Computed values

SnPtS2Se2 (space group P-3m1) / rev-vdW-DF2 (remark: doubtful: the gap is so narrow that the bands may be inverted) / electron effective mass m* 0.33 m_0
Al2 O6 Sc1 Y1 (space group R3) / mBJ / electron effective mass m* 1.89 m_0
ordered Ge0.5Si0.5O2 (space group I41md) / PBEsol / electron effective mass m* 0.34 m_0
Be2 S4 Se1 Zn3 (space group R3m), +2.4% [11-20] uniaxial strain / PBEsol / electron effective mass m* 0.21 m_0
wurtzite ZnSe (space group P63mc), (0001)-plane biaxial strain: +3% / PBE / electron effective mass m* 0.08 m_0 [experiment: unstrained ZnSe (zincblende, F-43m): electron mass = 0.14 m_e (300 K)]
Si2CO6 (space group C2), -1.5% biaxial strain in the (001) plane, other dimensions held / LDA / electron effective mass m* 0.55 m_0
Ba2 O6 Sn1 Zr1 (space group P4/mmm), keeping the Pb2ZrSnO6 lattice / r2SCAN / electron effective mass m* 0.33 m_0
Al1 As4 Ga2 In1 (space group Cm), -0.75% [001] uniaxial strain / TASK (remark: doubtful) / electron effective mass m* 0.19 m_0
Hf1 O6 Sr2 Zr1 (space group P4/mbm) / PBEsol / electron effective mass m* 0.67 m_0
moissanite-6H (SiC), +2% (0001) biaxial strain, out-of-plane dimension fixed / PBEsol / electron effective mass m* 0.45 m_0 [experiment: unstrained SiC (6H, P63mc): electron mass = 0.69 m_e]
Ta2O5 (space group Cmmm), +1% biaxial strain in the (100) plane / PBE (remark: doubtful) / electron effective mass m* 0.42 m_0
β-quartz SiO2 / r2SCAN+rVV10 / electron effective mass m* 0.52 m_0 [experiment: SiO2 (amorphous): electron mass = 0.5 m_e (film, tunnelling effective mass, thermally grown thin oxide, Fowler-Nordheim tunnelling)]